harmonic transition-state theory on RPBE//rev-vdW-DF2 run on reaction Ni(acac)2* → Ni(CH3C(O)CHC(CH2)O)(acac)* + H* on Ni/Si-terminated NiSi(111) precovered with 3.9 I per nm², 1.54 nm² cell, acac: acetylacetonate (remark: may be too fast, as any rise to the separated fragments isn't counted; the reactant is unbound in this method, so this means little) finished: log10 of the forward rate coefficient in s⁻¹ at 200 °C = -1.4, log10 of the forward rate coefficient in s⁻¹ at 300 °C = 1.2, log10 of the forward rate coefficient in s⁻¹ at 400 °C = 3.1
r2SCAN run on amorphous In-Ga-Zn oxide (In:Ga:Zn = 3:1:1), O atom (bonded to 1 In and 2 Ga; 2.83 Å from the defect) at an O vacancy (charge +2; the missing O was bonded to 2 In and 1 Ga; nearest metals Ga at 1.8 Å, In at 2.0 Å, In at 2.5 Å, In at 3.4 Å and Zn at 3.5 Å) (remark: not checked against measurements; a learned potential made the glass; includes a lasting rearrangement of the glass; without the cell's charged background, about 0.2 eV higher per unit of positive charge; with the core hole its sign may differ) finished: O 1s binding energy shift in the initial-state approximation, relative to the O mean in the pristine film = 0.13 eV, defect-induced initial-state shift in the O 1s binding energy of the same atom = 0.47 eV
PBE0-D3(BJ)/SMD//B3LYP-D4 with 12 explicit outer waters run on [Ru(C₂H₈N₂)₂(H₂O)₂]³⁺(aq) ⇌ [Ru(C₂H₈N₂)₂(OH)(H₂O)]²⁺(aq) + H⁺(aq), ligand, in any protonation state: ethylenediamine (remark: the same calculation in ωB97M-V/SMD missed its lab check; the method's mean absolute error on like measurements is 2.2 log units) finished: −log Ka at 25 °C = 0.5
transition-state theory on r2SCAN+rVV10 with PBEsol's prefactor run on single adatom of Ru at a step of type A (square microfacet) on Ru(0001), its edge row having Mn in every third site (remark: this method missed its lab check on barriers; the added element's arrangement is assumed) finished: rate constant k(25 °C) per path for terrace hops = 200 s⁻¹, rate constant k(100 °C) per path for terrace hops = 23000 s⁻¹, rate constant k(250 °C) per path for terrace hops = 5.1e+06 s⁻¹, rate constant k(400 °C) per path for terrace hops = 1e+08 s⁻¹
PBEsol run on zinc blende GaN with Li on 8.33% of the cation sites and Ta on 8.33% of the cation sites, stress-free, one quasi-random Ga40Li4Ta4N48 cell (remark: not checked against measurements) finished: unit-cell dimension a = 4.530 Å
HSE06 on r2SCAN geometries run on amorphous Ga-Zn oxide (Ga:Zn = 1:1), Ga atom (bonded to 4 O at 1.84 to 1.89 Å), defect-free, quenched sample 5 (remark: such values missed their lab check; a learned potential made the glass) finished: ⁷¹Ga quadrupolar coupling constant C_Q = 36.4 MHz
PBEsol ΔSCF on r2SCAN geometries run on 4H-SiC (P63mc), Ga on Si's site next to P on C's site, 4H polytype, charge 0, on the C site with 4 Si at 1.89 Å and the Si site with 4 C at 1.89 to 1.90 Å, atom: Ga with 3 C at 1.96 to 1.97 Å and 1 P at 2.20 Å, part of the defect (remark: such values missed their lab check, which had only other elements) finished: Ga 2p core-level shift with respect to Ga_Si in the -1 charge state = 0.58 eV
HSE06 on r2SCAN geometries run on amorphous Ga-Zn oxide (Ga:Zn = 1:5), Zn atom (bonded to 4 O at 1.96 to 2.02 Å), defect-free, quenched sample 4 (remark: such values missed their lab check; a learned potential made the glass; the sign means little, as η is near 1) finished: nuclear quadrupole coupling constant C_Q of ⁶⁷Zn = 5.9 MHz
r2SCAN run on Ta at the Σ13 (320)[001] symmetric tilt grain boundary in fcc Cu, solute swapped for a Cu atom 1.3 Å from the plane of the boundary, one per 0.69 nm² of boundary area (remark: this method missed its lab check) finished: solute binding energy relative to a substitutional site in bulk Cu, negative if bound = -0.19 eV
G0W0@ωB97X-D3(BJ)//ωB97X-D3(BJ) run on gaseous PhNO2, name: nitrobenzene finished: binding energy of occupied level 13, counted from the highest, with levels of like energy grouped = 18.8 eV, binding energy of occupied level 14, counted from the highest, with levels of like energy grouped = 19.7 eV
HSE06 run on zinc-blende GaAs, gallium vacancy complexed with zinc incorporated on the gallium sublattice (V_Ga–Zn_Ga), total spin moment of 2 μB in the 0 charge state and 1 μB in the -1 charge state (remark: the same atoms are lower as another defect; it has rearranged away from the named sites; one vibration describes it poorly; such barriers missed their lab check, and real ones can be far lower) finished: classical barrier for hole capture at charge state -1 (configuration-coordinate diagram) = 0.00 eV, Marcus hole-capture barrier, q = -1 = 0.00 eV
ωB97M-V/SMD//B3LYP-D4 run on intermediate along the hydrolytic pathway breaking the Si-O bond of Si(OSiH₃)₂(OH)-OH (cluster model for SiO₂) by water, aided by H₃PO₄, in aqueous medium, 3 further explicit waters, etchant at 1 mol/L, associative path; at this point: adduct finished: Wiberg index of the scissile Si–O bond to the leaving group = 0.72, IAO charge on the central Si atom = 1.88 e, IAO charge q(O) of the leaving atom = -0.88 e
DD-PBE0 on HSE06 geometries run on α-Al2O3 (R-3c), Zr on Al's site next to Zr on Al's site, charge +1, spin 1/2, about D3 symmetry, nucleus: Zr with 6 O at 2.02 to 2.16 Å, part of the defect and with the most spin, mean of 2 alike finished: ∫(ρ↑ − ρ↓) dV over the atom's Voronoi cell = 0.351 electrons
harmonic transition-state theory on rev-vdW-DF2 run on the reaction SiH3CH3* → CH3* + SiH3* on Si-terminated NbSi2(10-12) precovered with 7.8 CH3 per nm², 1.53 nm² cell (remark: this method missed its lab check on clean surfaces' barriers; the surface itself rearranges; the layer rearranges into a higher form than its reference, and a lower one may exist; the barrier may be far too high, as the path may not begin at the reactant's lowest pose; may include a further rebuilding of the surface; only an estimate, as no saddle converged) finished: log10 of the reverse rate coefficient in s⁻¹ per surface site at 300 °C, for unit coverages of the reacting species = 4.1
r2SCAN run on amorphous Ga-Zn oxide (Ga:Zn = 5:1), Ga atom (with a share of the trapped electrons; neighbours O at 1.83, 1.90 and 1.95 Å; nearest metal Ga at 2.43 Å; 3.82 Å from the defect) at interstitial H (charge -1; as a hydroxyl; nearest metals Ga at 2.4 Å, Ga at 2.5 Å, Ga at 2.8 Å, Ga at 3.0 Å and Ga at 3.2 Å) (remark: such values missed their lab check; a learned potential made the glass; metals trap two of the electrons; includes a lasting rearrangement of the glass) finished: ⁷¹Ga quadrupolar coupling constant C_Q = -21.9 MHz, quadrupolar asymmetry parameter ηQ = 0.56
rev-vdW-DF2 run on AlH(dmap) adsorbed on Ni(111), dmap: 1-dimethylamino-2-propoxide (remark: some starts fell apart, so it may be short-lived) finished: r(Al–H) within the adsorbate = 1.61 Å
r2SCAN with HSE06 band edges run on Ga7AlAs8 (F-43m), Bi on Al's site, an ordered alloy, in the growth that favours it most, with chemical potentials relative to the elements of 0 eV for Bi and -1.2 eV for Al (remark: not checked against measurements) finished: charge-state +2 formation energy (EF at the VB maximum) = 0.68 eV, charge-state +1 formation energy (EF at the VB maximum) = 0.98 eV, charge-state 0 formation energy (EF at the VB maximum) = 1.85 eV, ΔHf (EF = E_VBM + Eg/2) = 1.72 eV
optB88-vdW on rev-vdW-DF2 geometries run on bare Au(111) substrate, ordered monolayer of the alkyne C8H6 (R-C≡CH → RCC* + ½ H2, R = phenyl), Γ = 3.43 molecules nm⁻², 1/cell (remark: not checked against measurements; without the herringbone reconstruction) finished: energy change per molecule on reaction of the gas with the uncoated surface (negative if energy is released) = -0.22 eV
optB88-vdW on rev-vdW-DF2 geometries run on bare Ag(111) substrate, ordered monolayer of the amine C18H39N (R-NH2 → RNH2*, R = octadecyl), Γ = 5.56 molecules nm⁻², 2/cell (remark: not checked against measurements; not every molecule is bonded to the surface) finished: energy change per molecule on reaction of the gas with the uncoated surface (negative if energy is released) = -2.65 eV
r2SCAN on HSE06 geometries run on monoclinic ZrO₂ (P2₁/c, monoclinic), silicon incorporated on the zirconium sublattice complexed with fluorine incorporated on the oxygen sublattice (Si_Zr–F_O), charge 0, spin 1/2, on the O site with 4 Zr at a mean 2.21 Å, about C1 symmetry, nucleus: O with 3 Zr at 2.08 to 2.18 Å, 2.67 Å from the atom with the most spin (remark: this charge is never the stable one) finished: e²qQ/h for ¹⁷O = 0.80 MHz, ∫(ρ↑ − ρ↓) dV over the atom's Voronoi cell = 0.037 electrons
ωB97M-V//ωB97X-D3(BJ) run on gaseous Ni(OH)(hfac), name: (hexafluoroacetylacetonato)(hydroxo)nickel finished: contribution of nickel 3d atomic orbitals to the molecular orbital holding the excess electron in the relaxed anion = 79 %, contribution of nickel 4s atomic orbitals to the molecular orbital holding the excess electron in the relaxed anion = 16 %, root-mean-square radius of the excess electron's orbital at the optimized anion geometry = 1.1 Å
r2SCAN+rVV10 run on HCOOH on GaN(0001) where each top Ga atom carries either NH₂ (three in four) or NH₃ (one in four), undissociated, 0.95 molecules/nm² (remark: not checked against measurements; the slab has an unscreened polarization field; at best metastable, as a reacted form is lower in r2SCAN+rVV10) finished: Ead (negative values indicate attraction to the surface) = -0.64 eV
PBEsol on HSE06 geometries run on hexagonal La₂O₃, interstitial hydrogen atom complexed with hafnium incorporated on the lanthanum sublattice (Hᵢ–Hf_La), charge -1, spin 1/2, about Cs symmetry, nucleus: La with 7 O at 2.36 to 2.84 Å, 3.86 Å from the atom with the most spin (remark: a lower, rearranged state exists; the cell is far too small for this state) finished: ∫(ρ↑ − ρ↓) dV over the atom's Voronoi cell = 0.065 electrons
harmonic transition-state theory on optB88-vdW//rev-vdW-DF2 run on the reaction IrCp(CO)2* → IrCp(CO)* + CO* on Ir(111) precovered with 3.7 NH per nm², 1.61 nm² cell (remark: the same calculation in rev-vdW-DF2 missed its lab check on clean surfaces' barriers; an adsorbate's ring lies on the surface, and has nearly left its metal; the layer has a lower arrangement that the search missed; the search may have missed a lower arrangement of the layer; may be too fast, as any rise to the separated fragments isn't counted) finished: log10 of the forward rate coefficient in s⁻¹ at 200 °C = 8.1, log10 of the forward rate coefficient in s⁻¹ at 300 °C = 9.0, log10 of the forward rate coefficient in s⁻¹ at 400 °C = 9.6
r2SCAN run on V_O containing one H in amorphous In_3W_1Zn_2O_x, defect charge +1, H bridging Zn and In at 1.65 and 2.02 Å respectively, H to nearest O 2.71 Å (remark: a learned potential made the glass; this method's wavenumbers just missed their lab check) finished: highest harmonic vibrational frequency of H = 1467 cm^-1, Bader charge on H = -0.44 e
r2SCAN run on a-In–Ga–Zn–O with cation ratio In:Ga:Zn = 1:3:2, O atom (bonded to 1 Ga and 3 Zn; 3.38 Å from the defect) at interstitial H (charge -1; as H on metal; nearest metals Zn at 1.6 Å, Ga at 1.9 Å, Ga at 2.7 Å, Zn at 2.7 Å and Zn at 3.6 Å) (remark: such values missed their lab check; a learned potential made the glass; usually not the lowest form at this charge) finished: nuclear quadrupole coupling constant C_Q of ¹⁷O = -1.99 MHz, quadrupolar asymmetry parameter ηQ = 0.67
HSE06 on r2SCAN+rVV10 geometries run on a 6-layer stack of BN in Ab Bc Ca Ab Ca Bc stacking, sites lettered from the bottom, anions in capitals (remark: not checked against measurements) finished: calculated energy band gap = 5.4 eV
r2SCAN+rVV10 + transition-state theory with a kT/h prefactor run on a regular O atom near the interface of amorphous Al2O3 on SnO(001), 3.8 Å into the amorphous Al2O3 from interface 1, total charge +1, reaction: O-H → H on another O, sought towards the channel's middle (remark: one path at one site in one model; not checked against measurements) finished: zero-point-corrected log10 of the reverse reaction rate in s⁻¹ at 125 °C = -11.9, zero-point-corrected log10 of the reverse reaction rate in s⁻¹ at 400 °C = -1.5
LDA on r2SCAN+rVV10 geometries run on W(110)/w-Al₀.₆₇Sc₀.₃₃N(0001)/W(110) capacitor in short circuit, 8 cation planes thick, ordered alloy with zigzag chains of the rarer cation, bcc W strained to fit the film, abrupt single-domain model, with 1/3 N added for each outermost cation at its top interface, polarized toward the top interface (remark: not checked against measurements; includes any change in the interface's reconstruction) finished: formation energy with respect to the stoichiometric interface and N₂ at 0 K, without corrections = -2.49 eV per N added
RPBE//rev-vdW-DF2 run on the reaction Si3H8* → SiH3SiH2SiH2* + H* on Si-terminated HfSi(210) (axes b < c < a) finished: transition-state energy relative to the gas-phase reactant = -0.72 eV
PBEsol run on diffusion of the pair of substitutional Ni and a vacancy on Al sites along the (112)[1-10] symmetric tilt grain boundary in θ-CuAl2 (remark: not checked against measurements; the defect's lowest form includes an antisite, and might come apart) finished: segregation energy relative to the same defect in bulk CuAl₂ (negative = favourable) = -2.32 eV
r2SCAN on r2SCAN+rVV10 geometries run on fluorinated monoclinic HfO2(001), with 7.6 bridging F per nm², O atom (bonded to 2 H, and to Hf of the surface; donating an H bond to O) of intact adsorbed H2O, coverage 0.95 per nm² (remark: one of several forms of this termination; the surface is metastable, as it has a lower form) finished: initial-state Bader charge of O (no core hole) = -1.34 e, q_Bader(O) with the core hole (hole charge included) = -1.01 e, ΔN_Bader of the adsorbate (core-hole state minus ground state, overestimates charge transfer) = 0.19